DFT results

When the second intermediate in the aqueous oxidation of the Si-H bond of SiH(OH)2-H by peracetic acid (3 further explicit waters, etchant at 1 mol/L, multistep oxidation; at this point: adduct) is calculated with B3LYP-D4/C-PCM, the Si-H bond distance (bond to the leaving group) is 1.485 Å.